Crystal  Case  Method  Remark  Result
an isolated pair of neutral Sc and Lu atoms  lowest electronic state found, spin-unrestricted  scalar-relativistic MP2  less sure, as one determinant describes the pair poorly; unlike r2SCAN's  2M_S at R = 2.4 Å 0.00
two-atom system of uncharged B and Cr in free space  most stable electronic state found within the spin-unrestricted approach  scalar-relativistic r2SCAN  -  2M_S at R = 0.1 Å 1; 2M_S at R = 0.125 Å 1; 2M_S at R = 0.15 Å 1; 2M_S at R = 0.2 Å 1; 2M_S at R = 0.25 Å 1; 2M_S at R = 0.3 Å 1
two-atom system of uncharged In and Sb in free space  most stable electronic state found within the spin-unrestricted approach  scalar-relativistic MP2  unlike r2SCAN's  2M_S at R = 2.2 Å 0.00
isolated neutral Zn–Zn atom pair  most stable electronic state found within the spin-unrestricted approach  scalar-relativistic r2SCAN  -  2M_S at R = 0.6 Å 2; 2M_S at R = 0.7 Å 0.00; 2M_S at R = 0.8 Å 2; 2M_S at R = 0.9 Å 2; 2M_S at R = 1.1 Å 2; 2M_S at R = 1.2 Å 2
two-atom system of uncharged S and Te in free space  most stable electronic state found within the spin-unrestricted approach  scalar-relativistic r2SCAN  spin-contaminated, so the true ground state's may differ  2M_S at R = 0.35 Å 0.00
two-atom system of uncharged Rb and Ag in free space  most stable electronic state found within the spin-unrestricted approach  scalar-relativistic CCSD(T)  unlike r2SCAN's  2M_S at R = 0.45 Å 2; 2M_S at R = 0.5 Å 0.00; 2M_S at R = 0.6 Å 0.00; 2M_S at R = 0.7 Å 0.00
two-atom system of uncharged Mo and Hf in free space  most stable electronic state found within the spin-unrestricted approach  scalar-relativistic LDA  unlike r2SCAN's  2M_S at R = 1.6 Å 0.00
two-atom system of uncharged Hg and Pb in free space  most stable electronic state found within the spin-unrestricted approach  scalar-relativistic LDA  unlike r2SCAN's  2M_S at R = 0.6 Å 4